Simulation summary

Crystal	System	Functional	Remark	Result
(101)-oriented α-cristobalite SiO$_{2}$ with 4.9 single surface silanol groups per square nanometer	etch step (*O)3Si(OCH3) + HF(g) + H2O(g) → (*O)3SiF + CH3OH(g) + H2O(g) (HF replacing OCH3, with H2O as the proton's relay), cell area 1.63 nm²	HSE06-D3(BJ)//r2SCAN+rVV10 with a ωB97M-V cluster correction	not checked against measurements	combined adsorption energy E$_{ads}$ of both molecules in the pre-reaction complex (negative if favourable) -1.32 eV; reaction energy from separated reactants to separated products -0.16 eV; energy of reaction from infinitely separated reactants to surface-bound products prior to desorption -1.17 eV; energy change on desorption of both gaseous product molecules 1.01 eV
β-Si3N4(0001) with 6.0 NH2 and 6.0 NH per nm²	reaction N-SiH3* + NH3 + NH3 → N-SiH2(NH2)* + H2 + NH3 (co-reactant's ligand exchange; following N-H* + SiH3(NiPr2) → N-SiH3* + HNiPr2; the grafted Si is bonded to one NH of the surface), 1.50 nm² cell	r2SCAN+rVV10	not checked against measurements	ΔE$_{coads}$, both molecules before reaction, negative means bound -0.70 eV; reaction energy from separated reactants to separated products -0.51 eV; E$_{rxn}$ with the gaseous product still adsorbed, relative to the separated reactants -0.93 eV; energy change on desorption of both gaseous reaction products 0.42 eV